Computed values

| compound | space group | case | method | strain energy [meV per atom] | mean biaxial stress (tension positive) [GPa] |
|---|---|---|---|---|---|
| ZnMn3O7 | R-3 | -2% biaxial strain in the (0001) plane | MACE-MPA-0 (machine-learned potential) | 9.940 | -6.993 |